Q: What does DFT-PBEsol give for Cu3TaSe3S (R3m, rhombohedral)?
A: The E_f is -0.52 eV per atom.

Q: What does DFT-PBEsol give for SrMgC2O6 (Pmc21, orthorhombic) (remark: doubtful: it includes the strain energy of another functional's geometry)?
A: The E_f is -2.18 eV per atom.

Q: What does DFT-r2SCAN give for SnGeSb2SeTe4 (Cm)?
A: The E_f is -0.11 eV per atom.

Task: estimate the PET-OMat-S (machine-learned potential) result for a freestanding sheet of CdI2-type iron(II) bromide (1 layer) (remark: doubtful: it includes the strain energy of another functional's geometry).
Answer: E_f -0.57 eV per atom

Task: estimate the PBEsol+D3(BJ) result for a freestanding sheet of ordered Sb2Se1.5S1.5 (remark: doubtful: it includes the strain energy of another functional's geometry).
Answer: E_f -0.23 eV per atom

Q: What does r²SCAN+rVV10 give for SnGe2SSe2 (P3m1) (remark: doubtful: it includes the strain energy of another functional's geometry)?
A: The E_f is -0.28 eV per atom.

Q: What does DFT-PBEsol give for ordered Ga1.5Al0.5O3 (R3, rhombohedral)?
A: The E_f is -2.21 eV per atom.

Task: estimate the optB88-vdW result for GeGaSbTe4 (R3m, rhombohedral) (remark: doubtful: it includes the strain energy of another functional's geometry).
Answer: E_f -0.12 eV per atom

Task: estimate the r²SCAN+D3(BJ) result for a sheet of W3S3TeSe2 (Cm) (1 layer).
Answer: E_f -0.59 eV per atom

Task: estimate the PBE+D3(BJ) result for ordered Sn0.5Ge0.5SSe (Pm, monoclinic).
Answer: E_f -0.32 eV per atom

Task: estimate the optB88-vdW result for BaAg2Ga (R-3m, rhombohedral) (remark: doubtful: it includes the strain energy of another functional's geometry).
Answer: E_f -0.28 eV per atom

Task: estimate the DFT-r2SCAN result for LiAgO (I4/mmm).
Answer: E_f -1.12 eV per atom

Q: What does MACE-MPA-0 (machine-learned potential) give for PtNiGe (I-4m2, tetragonal) (remark: doubtful: it relaxed to a cell whose proportions differ from the given one's by over 8%)?
A: The E_f is -0.30 eV per atom.

Task: estimate the DFT (LDA) result for a freestanding sheet of NbSnPtS6 (remark: doubtful: it includes the strain energy of another functional's geometry).
Answer: E_f -0.61 eV per atom

Q: What does PET-OMat-S (machine-learned potential) give for Cu3Sn (P63/mmc, hexagonal)?
A: The E_f is -0.01 eV per atom.
Measurements on Cu3Sn (orthorhombic Cu3Ti type, Pmmn) find a formation enthalpy of -32.8 kJ/mol.

Task: estimate the DFT-PBE result for Nb2CoCuSn2 (P3m1) (remark: doubtful: it includes the strain energy of another functional's geometry).
Answer: E_f 0.07 eV per atom

Q: What does DFT (LDA) give for Al3As2Sb (P3m1, trigonal) (remark: doubtful: it includes the strain energy of another functional's geometry)?
A: The E_f is -0.34 eV per atom.

Q: What does DFT-PBEsol give for BaHgPb (C2/m, monoclinic)?
A: The E_f is -0.57 eV per atom.

Task: estimate the DFT-PBE result for HfSnGeSiO8 (Pmmm, orthorhombic) (remark: doubtful: it includes the strain energy of another functional's geometry).
Answer: E_f -2.11 eV per atom

Task: estimate the PBE+D3(BJ) result for ordered MnSe0.75Te0.25 (Amm2, orthorhombic).
Answer: E_f -0.26 eV per atom

Task: estimate the PET-MAD-S 1.6 (machine-learned potential) result for MgY2Ge2 (P4/mbm, tetragonal).
Answer: E_f -0.89 eV per atom

Q: What does PBE+D3(BJ) give for ordered Ge0.5Si0.5P (Cm, monoclinic)?
A: The E_f is -0.07 eV per atom.

Task: estimate the PET-MAD-S 1.6 (machine-learned potential) result for Sn2Sb2Te5 (Cm, monoclinic).
Answer: E_f -0.18 eV per atom

Task: estimate the DFT-r2SCAN result for CdCoO2 (R-3m, rhombohedral) (remark: doubtful: it includes the strain energy of another functional's geometry).
Answer: E_f -1.01 eV per atom

Task: estimate the PET-OMat-S (machine-learned potential) result for ordered Mg0.25Zn0.75SiN2 (P1, triclinic).
Answer: E_f -0.94 eV per atom

Q: What does MACE-MPA-0 (machine-learned potential) give for ordered Sc0.25In0.25Ga0.25Al0.25N (P2/m, monoclinic)?
A: The E_f is -0.68 eV per atom.

Task: estimate the DFT-PBEsol result for Rb2SnBr3I3 (Fmm2).
Answer: E_f -1.21 eV per atom

Q: What does MACE-MPA-0+D3(BJ) (machine-learned potential) give for BiSbTe3 (P2/m, monoclinic)?
A: The E_f is -0.20 eV per atom.

Q: What does MACE-MPA-0 (machine-learned potential) give for hafnium germanate (HfGeO4) (Fmmm, orthorhombic)?
A: The E_f is -2.57 eV per atom.

Q: What does SevenNet-l3i5 (machine-learned potential) give for MgBeO2 (P3m1)?
A: The E_f is -2.51 eV per atom.

Task: estimate the DFT-PBEsol result for violarite (FeNi2S4).
Answer: E_f -0.49 eV per atom

Q: What does DFT-PBE give for ordered Hf0.5Zr0.5O2 (P21/m, monoclinic)?
A: The E_f is -3.41 eV per atom.